DFT results

free-standing (110) slab of zinc blende (F-43m) ZnO, 10 cation layers thick, indexed on a 4.5 × 4.5 × 4.5 Å cell, 2×2 cell, with 6 H2O taken up on each face per 58 Å² cell by one-shot HSE06 on r2SCAN+rVV10 orbitals and geometries (remark: not checked against measurements) => E_rel (refs. bulk P63mc WZ and free H2O, 0 K) -76.8 meV per cation, parent bulk energy referenced to wurtzite (P63mc) 22.6 meV per cation